DFT results

- TaWMoCo5 (Amm2): GGA-PBEsol formation energy per atom -0.1 eV atom⁻¹
- C3 Ge3 Ta5 Zr1 (P3m1, No. 156): WC (remark: doubtful: it includes the strain energy of another functional's geometry) formation energy per atom 0.1 eV atom⁻¹
- Cl2 Cs1 I1 Li2 (I-42m, No. 121): rMS-RPBEl formation energy per atom -1.7 eV atom⁻¹
- Ag1 Cu5 Ti2 W2 (P4mm, No. 99): BLYP (remark: doubtful: it includes the strain energy of another functional's geometry) formation energy per atom 0.1 eV atom⁻¹
- Sn3P2Se6 (P-3): PET-MAD-S 1.6 (machine-learned potential) formation energy per atom -0.2 eV atom⁻¹
- La1 Mn1 P2 Ru1 (F222, No. 22): SOGGA (remark: doubtful: it includes the strain energy of another functional's geometry) formation energy per atom -1.1 eV atom⁻¹
- Sb3 Te1 Y4 (Pmm2, No. 25): PET-OMAD-S (machine-learned potential) formation energy per atom -1.2 eV atom⁻¹
- As1 Co1 Cu1 (F-43m, No. 216): GGA-PBEsol formation energy per atom 0.0 eV atom⁻¹
- F2 In1 Mo1 O1 (P4/mmm, No. 123): RPA@r2SCAN formation energy per atom -1.6 eV atom⁻¹
- La1 O6 Sb1 Sn1 (P-31c, No. 163): r²SCAN formation energy per atom -2.4 eV atom⁻¹
- TiNbPtSi3 (Amm2): vdW-DF3-opt1 (remark: doubtful: it includes the strain energy of another functional's geometry) formation energy per atom -0.5 eV atom⁻¹
- Ni1 Pt2 Ru3 (C2/m, No. 12): HSE formation energy per atom 0.1 eV atom⁻¹
- Cu1 O7 S2 (P-1, No. 2): GGA-PBEsol formation energy per atom -1.2 eV atom⁻¹
- Co5NiCu (I4mm): SevenNet-0 (machine-learned potential) formation energy per atom 0.0 eV atom⁻¹
- Al2 Fe1 O1 Sn4 (P-3m1, No. 164): r²SCAN formation energy per atom 0.1 eV atom⁻¹
- SrHfSb (I4/mmm): GGA-PBEsol formation energy per atom -0.6 eV atom⁻¹
- Au2 La1 (Cmmm, No. 65): GGA-PBEsol formation energy per atom -0.8 eV atom⁻¹
- K1 Sn1 Te2 (I4/mcm, No. 140): HSE (remark: doubtful: it includes the strain energy of another functional's geometry) formation energy per atom -0.6 eV atom⁻¹
- Au1 Sb4 (I41/a, No. 88): GGA-PBEsol (remark: doubtful: it relaxed to a cell whose proportions differ from the given one's by over 8%) formation energy per atom 0.1 eV atom⁻¹
- Cu1 Fe2 Zr3 (Cmmm, No. 65): BEEF-vdW (remark: doubtful: it includes the strain energy of another functional's geometry) formation energy per atom -0.2 eV atom⁻¹
- HfPd2In (P4/mmm): r2SCAN+SOC formation energy per atom -0.7 eV atom⁻¹
- As2 K4 P1 Pb4 Sb1 (Cm, No. 8): r²SCAN formation energy per atom -0.4 eV atom⁻¹
- As3 Bi1 C2 Y8 (Amm2, No. 38): HSE (remark: doubtful: it includes the strain energy of another functional's geometry) formation energy per atom -0.9 eV atom⁻¹
- C4 Hf5 Se1 (R-3m, No. 166): r²SCAN formation energy per atom -1.2 eV atom⁻¹
- Sr2TeI2 (R-3m): r2SCAN+rVV10 formation energy per atom -2.1 eV atom⁻¹
- Mg5 Se4 Te2 Zn1 (P3m1, No. 156): rSCAN (remark: doubtful: it includes the strain energy of another functional's geometry) formation energy per atom -1.2 eV atom⁻¹
- Ag1 Au1 Mg2 Se4 (Cmmm, No. 65): GGA-PBEsol formation energy per atom -0.5 eV atom⁻¹
- Pt6InAl (P4/mmm): WC formation energy per atom -0.5 eV atom⁻¹
- TiMoN2 (P63/mmc): r²SCAN formation energy per atom -1.2 eV atom⁻¹
- Cu1 Ir1 Mo1 W1 (Pmm2, No. 25): PET-OMat-S (machine-learned potential) formation energy per atom 0.0 eV atom⁻¹
- Ag5Al4 (P63/mcm): SCAN+rVV10 (remark: doubtful: it includes the strain energy of another functional's geometry) formation energy per atom 0.0 eV atom⁻¹
- Cd4 O8 Si1 Sn1 (P2/m, No. 10): MACE-MPA-0 (machine-learned potential) formation energy per atom -1.6 eV atom⁻¹